With r2SCAN+rVV10, we obtain for La3YBi4 intermetallic [Cmmm, No. 65] an elastic constant C44 of 20.3 GPa, an elastic constant C55 of 59.1 GPa and an elastic constant C66 of 20.3 GPa.